Simulation summary

crystal & system & method & remark & segregation energy from the seventh atomic layer to the top atomic layer (negative if favourable) [eV] & segregation energy from the seventh atomic layer to the third atomic layer (negative if favourable) [eV] & segregation energy from the seventh atomic layer to the fifth atomic layer (negative if favourable) [eV] \\
\hline
clean mixed-dimer InP(001)-(2×4) surface & neutral Se atom on P's site, slab model with a 2.77 nm² lateral cell & RPBE//r2SCAN+rVV10 & r2SCAN+rVV10 missed its lab check; the reference's carrier lies at the surface, so it depends on that one's depth & -0.60 & -0.40 & -0.08 \\